Computed values

According to ωB97X-D3(BJ), the gas-phase oxidative addition Ru(C2H5)Cp(CO) + CH4 → RuH(C2H5)(CH3)Cp(CO) has a charge on the ruthenium centre in the product by Hirshfeld partitioning of 0.37 e.
At the ωB97X-D3(BJ) level, the gas-phase reaction Ru(C2H5)Cp(CO) + Si(OH)(NH2)3 → RuH(OSi(NH2)3)(C2H5)Cp(CO) (second reactant: a molecular model of a silanol on nitride; surface modeled: silicon nitride) (remark: a species has a lower, rearranged form) shows a charge on the ruthenium centre in the product by Hirshfeld partitioning of 0.45 e.